According to HSE06, a neutral silicon vacancy defect (Vac_Si) (next to 8 Ni and 1 Pt) in Ni3 Pt1 Si2 (space group P4mm, no. 99) (24-site supercell, all Δμ = 0 relative to the elemental phases) (remark: doubtful: it includes the strain energy of another functional's geometry) has a defect formation energy of 3.57 eV.
According to PBEsol, a neutral cobalt antisite on the tantalum site (Co_Ta) in Co7 Ta1 (space group Fm-3m, no. 225) (32-atom supercell, Ta-rich conditions) has a defect formation energy of 0.59 eV.
According to r2SCAN+SOC, a neutral tin vacancy defect (Vac_Sn) in Ge2 Sn1 Sr2 (space group P4/mbm, no. 127) (30-site supercell, all Δμ = 0 relative to the elemental phases) (remark: doubtful: it includes the strain energy of another functional's geometry) has a defect formation energy of 1.29 eV.
At the PBEsol level, a neutral hafnium antisite on the niobium site (Hf_Nb) in Ag1 Hf2 Nb1 (space group P4/mmm, no. 123) (32-site supercell, all Δμ = 0 relative to the elemental phases) shows a defect formation energy of 0.31 eV.
At the SCAN+rVV10 level, a neutral B interstitial in NaSr4B3N6 (space group Im-3m) (28-atom cell, from the pure elements) (remark: doubtful: it includes the strain energy of another functional's geometry) shows a defect formation energy of 3.49 eV.
According to HSE06, a neutral gallium vacancy defect (Vac_Ga) in Ga2 Rh1 Sc4 Zn1 (space group R-3m, no. 166) (32-site supercell, all Δμ = 0 relative to the elemental phases) (remark: doubtful: it includes the strain energy of another functional's geometry) has a defect formation energy of 1.82 eV.
According to HSE06, a neutral Mg-on-Pt antisite in MgPtTe (space group F-43m) (24-atom cell, from the pure elements) (remark: doubtful: it includes the strain energy of another functional's geometry) has a defect formation energy of 2.92 eV.
According to HSE06, a neutral bismuth vacancy defect (Vac_Bi) in Bi1 Co2 Mg1 O6 (space group R3, no. 146) (40-site supercell, all Δμ = 0 relative to the elemental phases) (remark: doubtful: it includes the strain energy of another functional's geometry) has a defect formation energy of 5.48 eV.
At the r2SCAN+D3(BJ) level, a neutral tellurium vacancy defect (Vac_Te) (site 4 of 9) in Bi2 In1 Sb3 Te9 (space group P3m1, no. 156) (45-site supercell, all Δμ = 0 relative to the elemental phases) shows a defect formation energy of 1.88 eV.
At the PET-OMAD-S (machine-learned potential) level, a neutral P interstitial in La2RuPt3P4 (space group P-4m2) (30-atom cell, from the pure elements) shows a defect formation energy of 1.65 eV.
At the SOGGA level, a neutral In vacancy (site 1 of 5) in In5AlAs2Sb4 (space group P1) (36-atom cell, from the pure elements) (remark: doubtful: it includes the strain energy of another functional's geometry) shows a defect formation energy of 2.92 eV.
According to r2SCAN+SOC, the neutral hydrogen interstitial (H_i) in In1 Ni5 Te1 (space group P4/mmm, no. 123) (28-site supercell, all Δμ = 0 relative to the elemental phases) (remark: doubtful: it includes the strain energy of another functional's geometry) has a defect formation energy of 0.09 eV.
At the BEEF-vdW level, a neutral vanadium antisite on the tungsten site in V3 W1 (space group Fm-3m, no. 225) (32-atom supercell, W-rich conditions) (remark: doubtful: it includes the strain energy of another functional's geometry) shows a defect formation energy of 0.14 eV.
At the PBEsol level, a neutral N vacancy in In4NP3 (space group Pmm2) (32-atom cell, from the pure elements) shows a defect formation energy of 0.80 eV.
At the r2SCAN level, a neutral iron antisite on the silver site (Fe_Ag) (site 2 of 2) in Ag2 Fe1 O4 Zn1 (space group P2/m, no. 10) (32-site supercell, all Δμ = 0 relative to the elemental phases) shows a defect formation energy of -0.89 eV.
According to r2SCAN, a neutral rubidium vacancy defect (Vac_Rb) in Na1 O1 Rb1 (space group P4/nmm, no. 129) (24-site supercell, all Δμ = 0 relative to the elemental phases) has a defect formation energy of 1.95 eV.
At the MACE-MPA-0 (machine-learned potential) level, a neutral Co-on-Fe antisite (site 4 of 5) in Fe5Co3Pt8 (space group Pm) (32-atom cell, from the pure elements) shows a defect formation energy of 0.32 eV.
At the PBEsol level, a neutral Si-on-Al antisite in SrAlSiN3 (space group P21) (48-atom cell, from the pure elements) shows a defect formation energy of 2.41 eV.
At the PET-OMAD-S (machine-learned potential) level, a neutral aluminum vacancy defect (Vac_Al) in Al3 Hf2 Ir1 (space group P63/mmc, no. 194) (36-site supercell, all Δμ = 0 relative to the elemental phases) shows a defect formation energy of 2.40 eV.
At the TM level, a neutral cobalt antisite on the aluminum site (Co_Al) in Al2 Co2 Cu1 (space group I4/mmm, no. 139) (25-site supercell, all Δμ = 0 relative to the elemental phases) (remark: doubtful: it includes the strain energy of another functional's geometry) shows a defect formation energy of 0.78 eV.
At the rev-vdW-DF2 level, a neutral arsenic vacancy defect (Vac_As) in Al1 As1 In3 P3 (space group Pmm2, no. 25) (32-site supercell, all Δμ = 0 relative to the elemental phases) (remark: doubtful: it includes the strain energy of another functional's geometry) shows a defect formation energy of 1.99 eV.
According to PBEsol, a neutral La vacancy (next to 2 As and 4 Se) in La2AsSe (space group P4/mmm) (32-atom cell, from the pure elements) (remark: doubtful) has a defect formation energy of 3.37 eV.
According to PET-OMat-S (machine-learned potential), a neutral cadmium antisite on the zinc site (Cd_Zn) (next to 1 S and 3 Se) in Cd2 S1 Se2 Zn1 (space group P3m1, no. 156) (36-site supercell, all Δμ = 0 relative to the elemental phases) has a defect formation energy of 0.13 eV.
According to HSE06, the neutral nitrogen interstitial (N_i) in Rh6 V1 W1 (space group P-6m2, no. 187) (24-site supercell, all Δμ = 0 relative to the elemental phases) (remark: doubtful: it includes the strain energy of another functional's geometry) has a defect formation energy of 1.29 eV.
According to r2SCAN+D3(BJ)-ATM, a neutral antimony vacancy defect (Vac_Sb) (site 2 of 4) in Ga3 In1 Sb4 (space group Pm, no. 6) (32-site supercell, all Δμ = 0 relative to the elemental phases) (remark: doubtful: it includes the strain energy of another functional's geometry) has a defect formation energy of 2.76 eV.
At the PET-MAD-S 1.6 (machine-learned potential) level, a neutral arsenic antisite on the aluminum site (As_Al) (site 2 of 3) in Al6 As5 P1 (space group P-4m2, no. 115) (48-site supercell, all Δμ = 0 relative to the elemental phases) shows a defect formation energy of 2.43 eV.
According to HSE06, the neutral oxygen interstitial (O_i) in Co5 Ge1 (space group Cmmm, no. 65) (36-atom supercell, Co-rich conditions) (remark: doubtful: it includes the strain energy of another functional's geometry) has a defect formation energy of 0.75 eV.
According to SevenNet-l3i5 (machine-learned potential), a neutral sulfur antisite on the selenium site (S_Se) in S1 Se1 Zr1 (space group P2/m, no. 10) (24-site supercell, all Δμ = 0 relative to the elemental phases) (remark: doubtful: it includes the strain energy of another functional's geometry) has a defect formation energy of -0.33 eV.
According to r2SCAN+SOC, a neutral palladium vacancy defect (Vac_Pd) (site 3 of 4) in Pd4 Sb4 Zr3 (space group P1, no. 1) (33-site supercell, all Δμ = 0 relative to the elemental phases) (remark: doubtful: it includes the strain energy of another functional's geometry) has a defect formation energy of 1.31 eV.
At the r2SCAN+D3(BJ)-ATM level, a neutral tantalum antisite on the hafnium site (Ta_Hf) in C4 Hf1 Ta3 (space group Cmmm, no. 65) (32-site supercell, all Δμ = 0 relative to the elemental phases) shows a defect formation energy of 1.03 eV.
According to vdW-DF2, a neutral C vacancy (next to 3 Si) in Sn2Si4C3Ge3 (space group P1) (24-atom cell, from the pure elements) (remark: doubtful: it includes the strain energy of another functional's geometry) has a defect formation energy of -1.45 eV.
According to WC, a neutral strontium vacancy defect (Vac_Sr) in Bi1 H1 Sr1 Zn1 (space group P3m1, no. 156) (36-site supercell, all Δμ = 0 relative to the elemental phases) (remark: doubtful: it includes the strain energy of another functional's geometry) has a defect formation energy of 3.98 eV.